harmonic transition-state theory on r²SCAN+rVV10//rev-vdW-DF2 run on decomposition CH2CC* → CHCC* + H* over Si-terminated IrSi(011), indexed with b < a < c (remark: the same calculation in rev-vdW-DF2 missed its lab check on barriers) finished: decadic logarithm of the forward rate coefficient in s⁻¹ at 200 °C = 0.0, decadic logarithm of the forward rate coefficient in s⁻¹ at 300 °C = 2.3, decadic logarithm of the forward rate coefficient in s⁻¹ at 400 °C = 3.9, log10(k_rev/s⁻¹) at 300 °C, per site at unit coverages = 4.0
rev-vdW-DF2 with spin-orbit coupling run on stack of α-In2Se3 (fourfold side up), α-In2Se3 (fourfold side down) and α-In2Se3 (fourfold side down) (bottom to top) in AcBbA BcCaB CaAbC stacking, stacking written from the bottom layer up, anion sites capitalized (remark: not checked against measurements; rough, as the gap is nearly or fully closed) finished: share of the CBM partial charge density in layer 2 from the bottom = 2 %, share of the CBM partial charge density in layer 3 from the bottom = 96 %
transition-state theory on rev-vdW-DF2//r²SCAN+rVV10 run on a-Si3N4 surface bearing 4.3 NH2 groups and 4.3 NH groups per nm², reaction [C4H7O2]* + Hf(NMe2)4 → NMe2* + [C4H7O2]Hf(NMe2)3 (Hf(NMe2)4 = tetrakis(dimethylamido)hafnium) at a full inhibitor layer of butanoic acid (bound by nPrCOOH + NH2* → C4H7O2* + NH3; 4.3 per nm²), surface cell area 1.16 nm², p = 10 Pa (remark: not checked against measurements; from a constrained structure, not a true saddle; its edge-sharing tetrahedra may be unusually reactive; one patch of a glass that a learned potential made; the slab has a lower form; with estimated vibrations) finished: Arrhenius parameter E_a for the rate constant from the adsorbed state at 250 °C = 4.98 eV, decadic logarithm of the rate coefficient in s⁻¹ for reaction out of the adsorbed state at 250 °C = -39.4, log10 of the fraction of impinging molecules that react at 250 °C = -53.0
RPBE//rev-vdW-DF2 run on CH3CH2CH2CH3 bound to the Si-terminated (210) face of HfSi (unit cell with b < c < a) (remark: the same calculation in rev-vdW-DF2 missed its lab check) finished: adsorption energy, with more negative values meaning stronger binding = 0.18 eV, formation energy w.r.t. CH4(g) + H2(g) = 2.56 eV
HSE06 on r²SCAN geometries (VASP) run on SiC (space group P63mc), Sc on Si's site at the triple Shockley stacking fault (5,3) on (0001), 4H polytype, Zhdanov numbers counted towards the Si face, charge -1 (remark: not checked against measurements; uncertain by about 0.01 eV from the potential step across the fault) finished: energy change on moving the guest from a bulk cubic site on its lower-energy side of the polar fault to the site nearest the fault plane (negative if bound) = 0.324 eV, energy change on moving the guest from a bulk cubic site on its lower-energy side of the polar fault to the lowest-energy site near the fault (negative if bound) = 0.083 eV
HSE06 on r²SCAN geometries run on amorphous In-Zn-O with In:Zn = 1:1, O atom (bonded to 2 In and 2 Zn; 3.35 Å from the defect) at interstitial H (charge -1; as a hydroxyl; nearest metals Zn at 2.5 Å, Zn at 2.5 Å, Zn at 2.6 Å, In at 2.6 Å and In at 2.6 Å) (remark: such values missed their lab check; a learned potential made the glass; metals trap two of the electrons, and in HSE06 such forms are almost never as stable as charge +1) finished: C_Q(¹⁷O) = 1.67 MHz
LAK on r²SCAN geometries run on amorphous 2:1:2 indium-gallium-zinc oxide, O atom (bonded to 1 In and 3 Zn; 3.83 Å from the defect) at interstitial H (charge -1; as H on metal; nearest metals In at 1.8 Å, Zn at 1.8 Å, In at 3.0 Å, Zn at 3.1 Å and Zn at 3.2 Å) (remark: such values missed their lab check; a learned potential made the glass; usually not the lowest form at this charge; the sign means little, as η is near 1) finished: C_Q(¹⁷O) = -3.22 MHz
HSE06-D3(BJ)//r²SCAN+rVV10 run on amorphous form of AlOF, rebuilt surface, 1.39 nm² simulation cell (remark: one site of one small amorphous model) finished: highest occupied state of the slab relative to the vacuum level = -9.07 eV, conduction band minimum of the slab relative to vacuum = -3.31 eV
rev-vdW-DF2 run on clean Ru(0001), band of the symmetric C-H stretch of CH2 bonded to C and S (one mode per cell) at the reacting site after the step EtSH → SEt* + H* (EtSH dissociates at a bond to H), lateral cell size 1.0 nm² (remark: the product may have lower forms) finished: avg. bond length (stretching bonds) = 1.102 Å
HSE06 run on O dangling bond (backed by one Si) with added H near the interface of SiO2 on Si(001) (model 4), 7.4 Å into the a-SiO2 from interface 1 (remark: one site in one model) finished: net spin magnetic moment in charge state 0 = 0.00 Bohr magnetons
a collision-limit estimate on ωB97M(2)//PBE0-D3(BJ) run on gas-phase reaction RuCp(SiH3)(CO)2 → Ru(SiH3)(CO)2 + Cp (remark: not checked against measurements; far from the other functionals) finished: log₁₀ of the upper-bound high-pressure-limit rate coefficient in s⁻¹ at 200 °C = -34.6, log₁₀ of the upper-bound high-pressure-limit rate coefficient in s⁻¹ at 300 °C = -24.8, log₁₀ of the upper-bound high-pressure-limit rate coefficient in s⁻¹ at 400 °C = -18.0
ωB97M-V//r²SCAN+rVV10 with a CCSD(T) cluster correction run on otherwise H-covered Si(001)-2×1, reaction SiH3CH3(g) → SiH2CH3* + H* (dissociative adsorption) at the two atoms of one dimer (bare Ge and bare Ge), 2.36 nm² cell (remark: r2SCAN+rVV10 missed its lab check on barriers) finished: E_a (relative to the adsorbed state) = 0.62 eV, apparent activation energy (TS relative to the separated reactants) = 0.17 eV, reverse barrier = 2.14 eV, overall energy barrier (largest rise from any state to a later one) = 0.62 eV
r²SCAN-D4//PBE0-D3(BJ) run on gas-phase reaction Cr(CO)5(N2) → Cr(CO)4(N2) + CO (remark: this method missed its lab check) finished: bond dissociation enthalpy at 298 K = 176.9 kJ mol⁻¹
transition-state theory on optB88-vdW//r²SCAN+rVV10 run on bare TiN(100), reaction Mo(PhEt)2 → Mo(PhEt)* + PhEt* (Mo(PhEt)2 = bis(ethylbenzene)molybdenum) at a full inhibitor layer of acetic acid (bound by AcOH → C2H3O2* + ½ H2; 5.6 per nm²), 1.78 nm² cell, gas at 10 Pa (remark: not checked against measurements; from a constrained structure, not a true saddle; its electronic state is in doubt; with estimated vibrations) finished: decadic logarithm of the rate coefficient in s⁻¹ for reaction out of the adsorbed state at 250 °C = -52.5
r²SCAN run on monoclinic HfO2 (space group P21/c), vacancy of O, in its lowest form at each charge (remark: its two charges lie on unlike sites or axes; not checked against measurements) finished: transition level ε(+/0) measured from the VBM = 3.29 eV, pressure coefficient of the (+1/0) transition level relative to the valence band maximum = 2 meV/GPa, pressure coefficient of the (+1/0) transition level relative to the conduction band, as depth below the CBM = 3 meV/GPa
HSE06-D3(BJ)//r²SCAN+rVV10 with a ωB97M-V cluster correction run on fluorine-covered α-cristobalite SiO2(101) at 4.9 F atoms/nm², etch step (*O)SiF3 + CHF3(g) → *OCHF2 + SiF4(g) (CHF3 breaking the last Si-O back bond; once the site has reacted with 2 HF), periodic slab with a lateral area of 1.63 nm² (remark: not checked against measurements) finished: energy change on adsorption of the intact reactant (negative if bound) = -0.17 eV, energy of the separated products relative to the separated reactants = 0.03 eV, reaction energy ΔE_r (free reactants to adsorbed products, desorption excluded) = -0.21 eV, E_des of the gaseous product = 0.23 eV
r²SCAN+rVV10 run on H-covered Si(100) at 1.7 H atoms/nm², starting from the clean p(2×2) buckled-dimer surface, removal of one surface atom as SiH(g), lateral cell area of 1.18 nm² (remark: not checked against measurements; an upper bound) finished: ΔE_rem (minimum over sites found, any ligands supplied by the surface) = 6.65 eV
PBE0-D3(BJ) run on gas-phase reaction SiH2(NH3) → SiH2 + NH3 finished: Si-N bond length to the leaving ligand in the reactant = 2.035 Å, total Wiberg-Mayer bond order to the leaving ligand = 0.56, reciprocal of the compliance constant of the bond that breaks = 114 N/m, total Bader charge of the departing ligand in the reactant complex = 0.05 e, D_e (frozen fragment geometries) = 137 kJ mol⁻¹
PBE0-D3(BJ)/SMD//B3LYP-D4 run on aqueous cleavage of the Si-O bond of Si(OH)-O at a corner of the cube Si8O12, whose other corners bear H (a cluster model of SiO2) by HF2⁻, 3 additional explicit water molecules, 1 M etchant, associative mechanism (remark: this method missed its lab check; the change with temperature is unreliable) finished: log10 of the reaction rate per bond in 1/s from the Eyring equation at 80 °C with 1 M etchant = 2.3
r²SCAN run on monoclinic InGaZnO4 (IGZO) (space group #10), (O_i + Hf_In) complex, row-ordered Ga/Zn, charge state +1, at the In site coordinated by 6 O (2.17–2.23 Å) and the O site coordinated by 1 Ga (1.94 Å) and 3 In (2.21–2.23 Å) (remark: such values missed their lab check) finished: initial-state O 1s core-level binding energy shift relative to the pristine crystal for an atom 1.1 Å from the defect center = 1.69 eV, initial-state O 1s core-level binding energy shift relative to the pristine crystal for an atom 2.1 Å from the defect center = 1.62 eV, mean initial-state O 1s binding energy shift of 2 atoms at 2.2 Å from the defect centre, relative to the pristine crystal = 0.22 eV, mean initial-state O 1s binding energy shift of 2 atoms at 2.3 Å from the defect centre, relative to the pristine crystal = 0.38 eV, oxygen 1s initial-state core-level shift (CLS) in binding energy with respect to the pristine crystal, for the one atom with the lower value among 2 inequivalent types 3.1 Å from the center of the defect = 0.17 eV, O 1s BE shift vs. defect-free bulk in the initial-state approximation (single atom 3.1 Å from the defect centre, higher-valued of 2 environments at this distance) = 0.28 eV
r²SCAN + T-matrix and Boltzmann transport run on GaN (gallium nitride), As_Ga center, q = +2, defect density 1×10²⁰ cm⁻³, without phonon-carrier scattering, orientational average (remark: this method missed its lab check on dopants that give free carriers; the defect's scattering is probably a little low) finished: κ_lat at 300 K with the defect modeled as a pure force-constant perturbation = 175 W/m-K
ωB97M-V//r²SCAN+rVV10 run on GaEt3 adsorbed on fluorinated wurtzite ZnO(10-10), with 11.9 F per nm², coverage 0.75 per nm², reacted: split into GaC4H10 (on F and O) and C2H5 (on Zn), 1 Ga-C bond opened (remark: not checked against measurements; the surface is metastable, as it has a lower form; other products may be lower) finished: reactive adsorption energy from the gas (negative if exothermic) = -1.78 eV
r²SCAN+rVV10 run on bare Mo(110), reaction [O]* + MoO2Cl2 → Cl* + [O]MoO2Cl* at a full inhibitor layer of butanoic acid (bound by nPrCOOH → C4H7O* + O* + ½ H2; 3.9 per nm²), 1.54 nm² cell (remark: not checked against measurements) finished: apparent barrier (transition state vs. separated reactants) = -0.75 eV, activation energy E_a referenced to the adsorbed state = 0.67 eV, energy of the adsorbed products relative to the separated reactants = -1.96 eV, energy of the separated products relative to the separated reactants = 3.26 eV
r²SCAN+rVV10 run on cubic (zinc blende) Al0.67Sc0.33N with compensating V_cation and V_N at 2.08% and 2.08% of their respective sublattices, zero stress, one Al31Sc16N47 special quasirandom structure (SQS) finished: a = 4.538 Å